amorphous InGaZnO4 (cooled at 270 K/ps), Ga atom (bonded to 4 O; 2.93 Å from the defect) at interstitial H (charge -1; as H on metal; nearest metals Zn at 1.7 Å, In at 1.9 Å, Ga at 2.9 Å, In at 3.1 Å and Ga at 3.5 Å)
functional: r2SCAN
remark: such values missed their lab check; a learned potential made the glass; usually not the lowest form at this charge; includes a lasting rearrangement of the glass
quadrupole coupling C_Q of ⁷¹Ga: 17.1 MHz
field-gradient asymmetry η: 0.68